{"compound": "ordered LiTa0.5Nb0.5O3", "space_group": "R3, rhombohedral", "method": "r2SCAN meta-GGA", "unit-cell parameter a [angstrom]": 5.136, "c lattice constant [angstrom]": 13.84, "ρ_calc [g cm⁻³]": 6.046, "mean nearest-neighbour (NN) spacing [angstrom]": 1.924}